Computed values

With DFT-r2SCAN, we obtain for cobalt-nickel-hafnium glass (59 at.% Co, 22 at.% Ni and 19 at.% Hf) (remark: a learned potential made the glass; some cells are partly ordered) a density of 10.7 g/cm³. With r2SCAN+rVV10, we obtain for amorphous (Hf0.53Ti0.47)O2 (remark: a learned potential made the glass) a Cahill-Pohl minimum thermal conductivity at 300 K of 1.0 W/(m K), a Cahill-Pohl minimum thermal conductivity at high temperature of 1.2 W/(m K), a longitudinal speed of sound of 5.31 km/s and a transverse speed of sound of 2.77 km/s.